Task: estimate the RPBE//rev-vdW-DF2 result for Mo(CO)3 adsorbed on Si-terminated tetragonal MoSi2(112) (remark: the same calculation in rev-vdW-DF2 missed its lab check).
Answer: ΔE_form (ref. Mo(s), CH4(g), H2O(g), H2(g)) 4.59 eV

Q: What does rev-vdW-DF2 give for C2H5 on the Al/Ni-terminated (110) surface of NiAl (remark: this method missed its lab check)?
A: The formation energy with CH4(g) and H2(g) as reference states is 1.50 eV.

Q: What does optB88-vdW//rev-vdW-DF2 give for cyclo[CCCHCHCH](ads) on CoSi(100), Co/Si-terminated (remark: the same calculation in rev-vdW-DF2 missed its lab check)?
A: The formation energy with CH4(g) and H2(g) as reference states is 6.26 eV.

Task: estimate the DD-PBE0 result for one F atom replacing one O atom in amorphous In-Ga-Zn oxide (In:Ga:Zn atomic ratio 3:1:1) (at an O site originally bonded to Ga at 2.00 Å, In at 2.19 Å, In at 2.32 Å, In at 2.34 Å, Fermi level at the conduction band minimum, against ½F2 and ½O2) (remark: a learned potential made the glass; not checked against measurements; one site in one model).
Answer: E_f (q = +1) -0.89 eV and E_f (q = -1) -0.07 eV

Task: estimate the r²SCAN+rVV10//rev-vdW-DF2 result for BH2 adsorbed on Rh(111) (remark: the same calculation in rev-vdW-DF2 missed its lab check; the slab's lower magnetic state isn't used).
Answer: formation energy with BH3(g) and H2(g) as reference states -2.53 eV

Task: estimate the r²SCAN+rVV10//rev-vdW-DF2 result for CH3CH2CHC adsorbed on Si-terminated t-WSi2(112) (remark: the same calculation in rev-vdW-DF2 missed its lab check).
Answer: formation energy with CH4(g) and H2(g) as reference states 3.49 eV

Task: estimate the DD-PBE0 result for interstitial O in amorphous In-Zn oxide (In:Zn = 1:3) (at a site where it rests at charge 0 as a peroxide ion, with O bonded to Zn at 1.95 Å, In at 2.21 Å, and O bonded to Zn at 1.95 Å, Zn at 2.06 Å, Fermi level at the conduction band minimum, against ½O2) (remark: a learned potential made the glass; not checked against measurements, and a related check on crystals missed; one site in one model).
Answer: E_f (q = 0) 0.55 eV

Q: What does rev-vdW-DF2 give for iPr-amd adsorbed on Ni-terminated δ-Ni2Si(100) (axes b < a < c) (iPr-amd: N,N'-diisopropylacetamidinate) (remark: this method missed its lab check)?
A: The formation energy referenced to gas-phase CH4, NH3 and H2 is 4.97 eV.

Q: What does rev-vdW-DF2 give for B atom adsorbed on the Ru(10-15) surface (remark: this method missed its lab check)?
A: The formation energy with BH3(g) and H2(g) as reference states is -1.88 eV.

Task: estimate the HSE06 (relaxed in HSE06) result for an interstitial O2 molecule in amorphous InGaZnO4 (cooled at 270 K/ps) (at a site beside a void where it rests at charge 0 as a triplet O2 molecule, with O bonded to no metal, and O bonded to no metal, Fermi level at the conduction band minimum, against O2 gas) (remark: a learned potential made the glass; not checked against measurements, and a related check on crystals missed; without dispersion; one site in one model).
Answer: E_f (q = 0) 0.15 eV, E_f (q = -1) -0.14 eV and E_f (q = -2) -0.39 eV

Q: What does rev-vdW-DF2 give for CH2C(CH2)NCCH2 adsorbed on Al-terminated theta-CuAl2(001) (remark: this method missed its lab check; the surface itself rearranges)?
A: The formation energy referenced to gas-phase CH4, NH3 and H2 is 4.63 eV.

Q: What does RPBE//rev-vdW-DF2 give for Ta(CH3)NCl2 adsorbed on N-terminated ε-TaN(10-11) (remark: the same calculation in rev-vdW-DF2 missed its lab check)?
A: The formation energy E_f with respect to solid tantalum and gaseous CH4, HCl, NH3 and H2 is -3.69 eV.